Computed values

| Formula | Space group | System | Method | Remark | Result |
|---|---|---|---|---|---|
| VW2Ge3Si3(110) surface | I4mm, No. 107 | 6.8 Å thick layer | GAM | doubtful: it includes the strain energy of another functional's geometry | surface energy 2.62 J m⁻² |
| Sc3Pt3CuGe2 | P31m, No. 157 | Sc-site Y (Y(Sc)), substitution level 1/9 | PET-OMAD-S (machine-learned potential) | - | energy of substitution 0.06 eV |
| MgAg2TeSe4 | Imma, No. 74 | Mg-site In (In(Mg)), substitution level 1/4 | PBEsol | - | density of states N(E) averaged over approximately EF ± 0.4 eV 0.244 states/eV per atom |
| magnesium sesquicarbide(010) surface | C2/m, No. 12 | 11.6 Å thick layer | r2SCAN | - | ionization potential (IP) 4.26 eV |
| Zr2V3Ru(10-10) surface | P63/mmc, No. 194 | 4.5 Å thick layer | HSE06 | - | density of states N(E) averaged over approximately EF ± 0.2 eV 0.777 states/eV per atom |
| niobium subcarbide | Pbcn, No. 60 | Nb-site Cr (Cr(Nb)), substitution level 1/16 | r2SCAN+SOC | - | density of states N(E) averaged over approximately EF ± 0.4 eV 0.454 states/eV per atom |
| Pd5AuIn6(001) surface | P2/m, No. 10 | 20.9 Å thick layer | HSE06 | - | WF 4.54 eV |
| Cd5S2Se3(100) surface | Imm2, No. 44 | 8.5 Å thick layer | r2SCAN | - | ionization potential (IP) 6.10 eV |